Computed values

crystal  lab value  functional  remark  result
Au (001)/paratellurite-type TeO2 (101) stack  -  r2SCAN+rVV10 with HSE06 band edges  -  electron Schottky barrier 1.68 eV
interface between Zr and AlP (001)  -  r2SCAN with HSE06 band edges  this method failed a lab check: a barrier's change between two contacts on one III–V crystal; this method failed a lab check: a barrier's change between two nitrides or other such compounds on Si or Ge  electron Schottky barrier 0.404 eV; hole Schottky barrier 1.85 eV
orthorhombic Ag3Sn (001)/tetragonal TeO2 (101) interface  -  r2SCAN+rVV10 with HSE06 band edges  this method failed a lab check: a barrier's change between two metals on one substrate  electron Schottky barrier 1.46 eV; hole Schottky barrier 2.66 eV
R-3m SrSn2As2(0001) on Pm-3m BaZrO3(100)  -  r2SCAN+rVV10 with HSE06 band edges  this method failed a lab check: a barrier's change between two metals on one substrate  electron Schottky barrier 1.78 eV; hole Schottky barrier 2.90 eV
Pm-3m TbZn(110) on C2221 Y3TaO7(100)  -  r2SCAN+rVV10 with HSE06 band edges  this method failed a lab check: a barrier's change between two metals on one substrate; 4f levels left out  electron Schottky barrier 0.374 eV; hole Schottky barrier 4.69 eV
α-W (110)/tetragonal CdZnTe2 (100) [zincblende (110)] interface  -  r2SCAN+rVV10 with HSE06 band edges  this method failed a lab check: a barrier's change between two metals on one substrate  electron Schottky barrier -0.0175 eV; hole Schottky barrier 1.55 eV
Fm-3m Cu(110) on P42/nmc ZrO2(100), fit 3  Cu on ZrO2: Schottky barrier for electrons 3.25 eV (ALD film on (100) Si, internal photoemission)  r2SCAN+rVV10 with HSE06 band edges  this method failed a lab check: a barrier's change between two metals on one substrate  electron Schottky barrier 1.49 eV; hole Schottky barrier 4.20 eV
monoclinic NbAs2 (20-1)/cubic CdTe (110) interface  -  r2SCAN+rVV10 with HSE06 band edges  this method failed a lab check: a barrier's change between two metals on one substrate  electron Schottky barrier 0.291 eV; hole Schottky barrier 1.00 eV
cubic LaTe (100)/orthorhombic La4O4Se3 (110) interface  -  r2SCAN+rVV10 with HSE06 band edges  this method failed a lab check: a barrier's change between two metals on one substrate  electron Schottky barrier 0.238 eV; hole Schottky barrier 1.99 eV
interface between ScAs and AlP (001)  -  r2SCAN with HSE06 band edges  this method failed a lab check: a barrier's change between two contacts on one III–V crystal; this method failed a lab check: a barrier's change between two nitrides or other such compounds on Si or Ge  electron Schottky barrier 1.05 eV; hole Schottky barrier 1.21 eV
monolayer Sb2Te3 on Bi(0001)  -  r2SCAN+rVV10 with HSE06 band edges  this method failed a lab check: a barrier's change between two contacts, against spectra  electron Schottky barrier -0.237 eV; hole Schottky barrier 0.971 eV
Tl (0001)/Si-terminated X1 oxyorthosilicate-type La2SiO5 (010) stack  -  r2SCAN+rVV10 with HSE06 band edges  -  electron Schottky barrier 1.96 eV
413 MAX phase AlTi4N3 (0001)/orthorhombic Zn2SnO4 (101) [spinel (111)] interface  -  r2SCAN+rVV10 with HSE06 band edges  this method failed a lab check: a barrier's change between two metals on one substrate  electron Schottky barrier -0.560 eV; hole Schottky barrier 3.38 eV
cubic Ir (100)/tetragonal BaSrTi2O6 (110) [perovskite (100)] interface  -  r2SCAN+rVV10 with HSE06 band edges  this method failed a lab check: a barrier's change between two metals on one substrate  electron Schottky barrier 0.528 eV; hole Schottky barrier 2.78 eV
amorphous Ca0.5Zr0.5O1.09N0.27/4H-SiC interface  -  r2SCAN with hybrid band edges  a learned potential made the glass; this method failed a lab check: barrier for electrons  conduction-band offset ΔE_c (Ca0.5Zr0.5O1.09N0.27 relative to 4H-SiC) 0.00500 eV
tetragonal MnIr (112)/tetragonal HgCdTe2 (100) [zincblende (110)] interface, fit 2  -  r2SCAN+rVV10 with HSE06 band edges  this method failed a lab check: a barrier's change between two metals on one substrate  electron Schottky barrier -0.411 eV; hole Schottky barrier 0.844 eV
Im-3m Nb(110) on F-43m GaAs(110)  Nb on GaAs: Schottky barrier for electrons 0.77 eV (film, 1e+16 carriers per cm³, MOCVD-grown GaAs, metal deposited in UHV, I-V)  r2SCAN+rVV10 with HSE06 band edges  this method failed a lab check: a barrier's change between two metals on one substrate  electron Schottky barrier 0.615 eV; hole Schottky barrier 0.691 eV
face-centered cubic Ag (100)/anti-bixbyite Mg3P2 (110) interface  -  r2SCAN+rVV10 with HSE06 band edges  this method failed a lab check: a barrier's change between two metals on one substrate  electron Schottky barrier 0.662 eV; hole Schottky barrier 1.57 eV
hexagonal TaB2 (10-11)/tetragonal AlInAs2 (100) [zincblende (110)] interface  -  r2SCAN+rVV10 with HSE06 band edges  this method failed a lab check: a barrier's change between two metals on one substrate  electron Schottky barrier 0.642 eV; hole Schottky barrier 0.756 eV
P-6m2 MoP(10-10) on Ia-3 Ho2O3(100)  -  r2SCAN+rVV10 with HSE06 band edges  this method failed a lab check: a barrier's change between two metals on one substrate; 4f levels left out  electron Schottky barrier 2.15 eV; hole Schottky barrier 3.39 eV
tetragonal TiH2 (101)/brownmillerite-type Ca2Al2O5 (110) interface  -  r2SCAN+rVV10 with HSE06 band edges  this method failed a lab check: a barrier's change between two metals on one substrate  electron Schottky barrier 3.47 eV; hole Schottky barrier 1.82 eV
hexagonal Cr2AlC (0001)/InSe (0001) (P-6m2) interface, fit 2  -  r2SCAN+rVV10 with HSE06 band edges  this method failed a lab check: a barrier's change between two metals on one substrate  electron Schottky barrier 0.594 eV; hole Schottky barrier 0.507 eV
interface between Ca and CdS (0001)  -  r2SCAN with HSE06 band edges  this method failed a lab check: a barrier's change between two contacts on one III–V crystal; this method failed a lab check: a barrier's change between two nitrides or other such compounds on Si or Ge  electron Schottky barrier -0.688 eV; hole Schottky barrier 2.85 eV
fcc Cu (111)/olivine-type Ca2GeO4 (100) interface  -  r2SCAN+rVV10 with HSE06 band edges  this method failed a lab check: a barrier's change between two metals on one substrate  electron Schottky barrier 1.84 eV; hole Schottky barrier 3.61 eV